Computed values

According to ωB97M-V//ωB97X-D3(BJ), the electron-attachment-induced cleavage of vapor-phase TiOBr2 into neutral TiBr2 and the atomic oxygen anion (remark: not checked against measurements; unsure, as CCSD(T) disagrees) has a thermochemical threshold energy at 0 K of 4.75 eV.
According to ωB97M(2)//PBE0-D3(BJ), the gas-phase reaction Al(OEt)3 → Al(OH)(OEt)2 + C2H4 (remark: not checked against measurements) has a reaction enthalpy at 298 K of 51.5 kJ/mol.